First-principles data

r2SCAN meta-GGA gives IrKS<sub>2</sub> (11-20) in P-3m1 (slab thickness = 7.3 Å) an ionization energy of 3.58 eV. DFT-LDA gives the neutral point defect V<sub>In</sub> (next to 1 In, 2 S and 1 Se) in ordered In<sub>0.75</sub>Ga<sub>0.25</sub>Se<sub>0.25</sub>S<sub>0.75</sub> in Pm (32-atom cell, μ<sub>i</sub> = μ<sub>i</sub>(pure element)) (remark: doubtful: it includes the strain energy of another functional's geometry) a formation energy of 3.55 eV. r2SCAN meta-GGA predicts that ordered Ge<sub>0.75</sub>Si<sub>0.25</sub>C in Pm has a density of states within about 0.4 eV of the Fermi level of 0.217 states/eV per atom. r2SCAN meta-GGA gives Au<sub>3</sub>Ba<sub>3</sub>Ge<sub>2</sub>In<sub>6</sub>Si in Fmm2 a density of states within about 0.4 eV of the Fermi level of 0.327 states/eV per atom and an energy of mixing from BaAuIn2Ge and BaAuIn2Si in the I4mm structure of 0.200 meV/atom. r2SCAN meta-GGA gives the (010) surface of Sr2AgZn in Amm2 (6.8 Å film) a work function of 3.02 eV. r2SCAN meta-GGA gives ordered BeHg<sub>0.5</sub>Zn<sub>0.5</sub>Te<sub>2</sub> in P3m1 a formation energy of -0.35 eV per atom. r2SCAN meta-GGA predicts that the (11-20) surface of Li2MgZnN2 in R3m (5.2 Å film) has a surface energy of 1.40 J/m². r2SCAN meta-GGA gives the point defect In<sub>Au</sub> in AlAuCu in Ama2 (sublattice concentration 1/12) a lattice constant a of 4.486 Å, a lattice constant b of 4.694 Å, a lattice constant c of 8.267 Å, a mean distance from the doped site to its 12 nearest neighbours of 2.815 Å and a change in volume per atom of 0.992 %. DFT (PBEsol) gives the point defect Hg<sub>Au</sub> in a sheet of Au<sub>2</sub>F<sub>8</sub>Sn (sublattice concentration 1/6) an ionization energy of 8.23 eV. GW (G0W0 from r²SCAN) predicts that F<sub>3</sub>Li<sub>2</sub>Rb (1 0 0) in I4/mmm (slab thickness = 5.8 Å) (remark: doubtful) has a calculated smallest direct gap of 9.845 eV. HSE06 hybrid DFT predicts that the neutral point defect La<sub>i</sub> in La<sub>2</sub>NaTe<sub>4</sub>Tl in P2/m (32-atom cell, μ<sub>i</sub> = μ<sub>i</sub>(pure element)) (remark: doubtful: it includes the strain energy of another functional's geometry) has a formation energy of 0.39 eV. HSEsol gives O<sub>6</sub>Pb<sub>3</sub>Sn (11-20) in R-3 (slab thickness = 8.9 Å) (remark: doubtful: the cells may differ in a second way, such as a distortion that only some of them made, so their differences needn't come from the stated change) a calculated band gap of 2.12 eV. r2SCAN meta-GGA predicts that the point defect Nb<sub>Mn</sub> in NaCl-type MnN (sublattice concentration 1/16) (remark: not the ground state) has a density of states within about 0.4 eV of the Fermi level of 0.371 states/eV per atom, a spin polarisation near the Fermi level of 42.81 %, a net spin moment of the cell of 55.38 μB and a largest spin moment on one atom of 3.546 μB. r2SCAN meta-GGA gives the (101) surface of BaMn2Ge2 in I4/mmm (7.7 Å film) (remark: doubtful: it includes the strain energy of another functional's geometry) a surface energy of 1.03 J/m². HSE06 hybrid DFT gives a neutral O interstitial in SrPbTeO6 in P312 (27-atom cell) a largest shift of a host atom of 0.928 Å. optB88-vdW predicts that a (100) film of AgCu4Al2 (about 8 Å thick (on the ordered crystal's own axes), with Ir for the outermost Ag) has a work function of 4.61 eV. r2SCAN meta-GGA gives a neutral In vacancy (site 2 of 3) in In3GaAl3N7 in R3m (42-atom cell) a mean outward shift of the defect site's first shell of neighbours of 0.048 Å and a largest shift of a host atom of 0.172 Å. rVV10 predicts that a sheet of ZrSnS2Se2 in Pmn21 (1 layer) has a cleavage energy of 0.36 J/m². PET-OMat-S+D3(BJ) (machine-learned potential) predicts that ordered BaPdSe<sub>0.5</sub>S<sub>1.5</sub> in Pm has a formation energy of -1.26 eV per atom. vdW-DF-cx gives a sheet of Br<sub>2</sub>O<sub>2</sub>Pb<sub>4</sub>S in C2/m (layer number N = 1) an ionization energy of 5.46 eV. HSE06 hybrid DFT gives the neutral point defect V<sub>Al</sub> (site 2 of 4) in Al<sub>4</sub>As<sub>2</sub>Ga<sub>3</sub>Sb<sub>5</sub> in P1 (28-atom cell, μ<sub>i</sub> = μ<sub>i</sub>(pure element)) (remark: doubtful: it includes the strain energy of another functional's geometry) a formation energy of 3.21 eV. r2SCAN meta-GGA gives In<sub>2</sub>PdZr (0 0 1) in Cmcm (slab thickness = 13.9 Å) a density of states within about 0.2 eV of the Fermi level of 0.552 states/eV per atom. optB88-vdW gives Pt substituting for Au (3-fold site) in Sr3Au4Al2 in C2/m (1 in 12) a density of states within about 0.4 eV of the Fermi level of 0.548 states/eV per atom. r2SCAN meta-GGA predicts that CaO<sub>6</sub>PdSe in P312 has a volume of 12.1 Å³ per atom. HISS gives As<sub>2</sub>Ni<sub>3</sub>Sb<sub>2</sub> (0 1 0) in P2<sub>1</sub>/c (slab thickness = 12.7 Å) a density of states within about 0.2 eV of the Fermi level of 0.380 states/eV per atom. r2SCAN meta-GGA gives the (100) surface of Ca4Sb2N in I4/mmm (7.1 Å film) a mean distance to the nearest neighbour of 2.641 Å, a distance between the film's outermost nuclei of 4.840 Å and a shortest distance between two atoms of 2.369 Å. r2SCAN meta-GGA predicts that the neutral point defect V<sub>O</sub> (next to 4 Mg and 2 Mn) in CrMg<sub>6</sub>MnO<sub>8</sub> in P4/mmm (calculated in a cell of 32 atoms) has a mean outward shift of the defect site's first shell of neighbours of -0.036 Å and a largest shift of a host atom of 0.235 Å. DFT (PBEsol) gives Al<sub>3</sub>RhRu<sub>2</sub> (10-10) in P-3m1 (slab thickness = 18.2 Å) a work function of 4.53 eV. HSE06+D3 predicts that TaNbI6Br2 in C2 has a volume of 36.1 Å³ per atom. r2SCAN meta-GGA predicts that the point defect As<sub>S</sub> (site 2 of 2) in ordered AgBS<sub>1.5</sub>Se<sub>0.5</sub> in C2 (sublattice concentration 1/12) has a lattice constant a of 10.15 Å, a lattice constant b of 5.476 Å, a lattice constant c of 5.693 Å, a mean distance from the doped site to its 2 nearest neighbours of 2.081 Å and a change in volume per atom of 1.036 %. r2SCAN meta-GGA predicts that the point defect Mo<sub>Ti</sub> in GaMg<sub>2</sub>Ti in P4/mmm (sublattice concentration 1/8) has a substitution energy of 0.87 eV. r²SCAN+SOC gives ordered Mg<sub>0.125</sub>Cd<sub>0.625</sub>Hg<sub>0.25</sub>Te in Pm a density of states within about 0.4 eV of the Fermi level of 0.326 states/eV per atom.